Simulation summary

## SrSb in P63/mmc
r2SCAN results
formation enthalpy: -1.17 eV atom⁻¹

## Ti₂CCl₂ MXene
r²SCAN+rVV10 results
formation enthalpy: -1.66 eV atom⁻¹

## ZrTi2O3 in P-62m
r²SCAN+rVV10 results
formation enthalpy: -2.86 eV atom⁻¹

## Ni₄SiP₇ in P1
r2SCAN results
formation enthalpy: -0.32 eV atom⁻¹

## Cu₂BeF₆ in P2₁/c
r²SCAN+rVV10 results
formation enthalpy: -2.34 eV atom⁻¹

## CaBiBr₂ in P-3m1
rev-vdW-DF2 results
formation enthalpy: -1.55 eV atom⁻¹

## scheelite YPO₄
r2SCAN results
formation enthalpy: -3.23 eV atom⁻¹

## LuCuSeS in P21/m
r²SCAN+D4 results
formation enthalpy: -1.45 eV atom⁻¹

## LaMgRh₂ in Fm-3m
r2SCAN results
formation enthalpy: -0.54 eV atom⁻¹

## Ra₂MgF₆ in I4/mmm
r2SCAN results
formation enthalpy: -4.01 eV atom⁻¹

## K₂PtH₅ in P4/mmm
r²SCAN+rVV10 results
formation enthalpy: -0.43 eV atom⁻¹

## Ta₂Pt₂GaAl in Cmcm
HSE06 results
formation enthalpy: -0.68 eV atom⁻¹

## Ga₂SnBr₄ in C2/m
r²SCAN+rVV10 results
formation enthalpy: -0.62 eV atom⁻¹

## NaAu3S2 in Cccm
r²SCAN+rVV10 results
formation enthalpy: -0.34 eV atom⁻¹

## YZrAs2 in R-3m
r2SCAN results
formation enthalpy: -1.55 eV atom⁻¹

## BaPbLaF₇ in Imm2
r2SCAN results
formation enthalpy: -3.79 eV atom⁻¹